At the r2SCAN with semicore states level, a Ga atom (bonded to 4 O at 1.86 to 1.88 Å) in a-InGaZnO4 at a low density of 5.53 g/cm³ (pristine, quenched model 2) (remark: such values missed their lab check; a learned potential made the glass) shows a ⁷¹Ga quadrupole coupling constant (C_Q) of -17.7 MHz.
At the HSE06-D3(BJ)//r2SCAN+rVV10 level, the reaction N-H* + MoO2Br2 → N-MoO2Br* + HBr at a full inhibitor layer of acetylacetone (enol) (bound by Hacac + NH2* → C5H7O2* + NH3; 3.4 per nm²) on amorphous Si3N4 with 4.3 NH2 and 4.3 NH per 100 Å² of surface (1.16 nm² supercell) (remark: not checked against measurements; a higher saddle may lie on the way; an unconfirmed saddle; its edge-sharing tetrahedra may be unusually reactive; one patch of a glass that a learned potential made; the slab has a lower form) shows a transition-state energy relative to the separated reactants of 1.35 eV, a transition-state energy relative to the adsorbed state of 2.37 eV and a shift of the transition-state energy by the inhibitor, inhibited less uninhibited surface, each at its best site of 2.54 eV.